DFT results

[r2SCAN+rVV10] (101)-oriented α-cristobalite SiO2 with a single-silanol surface concentration of 4.9 × 10¹⁴ cm⁻², N atom (bonded to 2 C and Ga; accepting an H bond from O; one of 2 alike) of intact adsorbed Ga(NMe2)3, surface concentration Γ = 0.61 nm⁻² (remark: at best metastable, as a reacted form is lower): d_N-C = 1.46 angstrom, d_N-Ga = 1.88 angstrom, H···A hydrogen-bond length (accepted from O) = 1.53 angstrom, Δz above the uppermost heavy atom of the adsorbate-free surface = 1.8 angstrom